DFT results

* (010)-oriented ordered Hf0.25Zr0.5Ti0.25O2 surface [#65], 3.4 Å film: PBE electron work function 5.61 eV
* (001)-oriented gamma-CuTi-type AgZr surface, 6.5 Å film: PBEsol specific surface energy 2.62 J/m^2
* strontium iodide (SrI2) [#62], (001) slab, 17.0 Å film: PBE conduction band minimum below the vacuum level 3.03 eV
* CdBeSeTe [#156], Sb(Se) defect, 11.1% Sb: HSE06 cell spin magnetic moment 1 μB, largest on-site spin moment 0.245 μB
* Bi3La5 [#193], neutral B(i) defect, 32-atom cell: PBE DOS within ~0.4 eV of EF 1.012 states/eV per atom
* ReVMo2S8 [#25], neutral Mo(S) defect (next to 2 Mo and 1 Re), 24-atom cell, from the pure elements: rev-vdW-DF2 defect formation enthalpy ΔHf 2.76 eV
* Al2Th [#227], Ni(Al) defect, 1 in 16: PBEsol DOS within ~0.4 eV of EF 0.853 states/eV per atom
* Zn3CdMg2O6 [#146]: SevenNet-0 (machine-learned potential) average volume per atom 13.0 A^3/atom